First-principles data

Q: What does PET-MAD-S 1.6 (machine-learned potential) give for UBa2P2O10 (C2/m) (+1.5% biaxial strain in the (100) plane)?
A: The strain energy is 1.853 meV/atom and the mean in-plane stress (negative in compression) is 1.233 GPa.

Q: What does HSE give for CrMnIrNi (Pmmm) (remark: not the ground state; doubtful)?
A: The calculated bandgap is 0.00 eV.

Task: estimate the GAM result for LaBa2SbO6 (Fm-3m) (on the lattice of Ba2DySbO6).
Answer: calculated minimum direct energy gap 4.426 eV

Q: What does AM05 give for ZrAuAl (Imma)?
A: The calculated bandgap is 0.00 eV.

Q: What does PET-OMat-S+D3(BJ) (machine-learned potential) give for Zn3MgSe2Te2 (Pmm2)?
A: The ΔH_f is -0.62 eV atom⁻¹.

Q: What does LDA give for α-WB (+1% biaxial strain in the (110) plane)?
A: The density of states N(E) averaged over approximately E_F ± 0.2 eV is 0.308 states/eV per atom.

Q: What does GGA-PBEsol give for AlPtCoTa (F-43m)?
A: The ΔH_f is -0.47 eV atom⁻¹.

Q: What does TPSS give for Cu2CoSc3 (P4/mmm) (on the lattice of Sc3CoAu2)?
A: The net magnetic moment μ is 0.00 μ_B/atom.

Task: estimate the SG4 result for Li2ZnBr2I2 (P1).
Answer: hole effective mass (harmonic mean over directions) 1.075 m0

Task: estimate the vdW-DF3-opt1 result for Zn4Pb4Se7Te (P3m1) (on the lattice of Cd4Zn4Se7Te).
Answer: calculated bandgap 0.00 eV

Task: estimate the GGA-PBEsol result for Be2Mg3Se3Te2 (R3m) (at 4 GPa).
Answer: density of states N(E) averaged over approximately E_F ± 0.2 eV 0.085 states/eV per atom

Task: estimate the r²SCAN result for La6CoSn2 (P-62m) (-1.5% biaxial strain in the (0001) plane).
Answer: cell length a 8.337 angstrom, unit-cell parameter c 4.551 angstrom, theoretical density 6.849 g cm⁻³, mean nearest-neighbour (NN) spacing 3.168 angstrom, minimum first-shell distance around Co 2.923 angstrom and maximum first-shell bond length around cobalt 2.923 angstrom

Task: estimate the AK13 result for Mg2Sb2O7 (C2/m).
Answer: calculated minimum direct energy gap 3.419 eV

Task: estimate the BEEF-vdW result for Ca2Sr2Sb2Te (I4/mmm).
Answer: m_e* 0.10 m0

Q: What does optB88-vdW give for beta-KrF2?
A: The calculated bandgap is 2.86 eV.

Q: What does SevenNet-0 (machine-learned potential) give for NiBaTe2O8 (R-3)?
A: The incompressibility is 40 GPa.

Q: What does r²SCAN give for Co3Fe2Ge (C2/m)?
A: The net magnetic moment μ is 1.72 μ_B/atom.

Task: estimate the MGGAC result for YUO4 (P4/mmm) (+0.8% biaxial strain in the (001) plane) (remark: doubtful).
Answer: density of states N(E) averaged over approximately E_F ± 0.2 eV 0.147 states/eV per atom and spin polarization near the Fermi level 100 %

Task: estimate the r²SCAN result for Mo3Nb2Ti (Cmmm) (+0.75% biaxial strain in the (010) plane).
Answer: volume per atom 16.4 Å³ per atom

Q: What does rev-vdW-DF2 give for MnGeO2 (Cmc21) (-1% biaxial strain in the (010) plane)?
A: The net magnetic moment μ is 0.00 μ_B/atom.

Q: What does r²SCAN give for PdCo2Si2 (P3m1)?
A: The density of states N(E) averaged over approximately E_F ± 0.2 eV is 0.584 states/eV per atom, the spin polarization near the Fermi level is -35.93 % and the largest local magnetic moment (spin contribution) is 2.143 μB.

Task: estimate the HSE result for BaSr2Sc2O6 (I4/mmm).
Answer: volume per atom 15.7 Å³ per atom

Task: estimate the MACE-MPA-0 (machine-learned potential) result for CrTa11 (Cmmm).
Answer: volume per atom 17.6 Å³ per atom

Q: What does HSE give for Y2Au2In (P4/mbm)?
A: The density of states N(E) averaged over approximately E_F ± 0.2 eV is 0.509 states/eV per atom.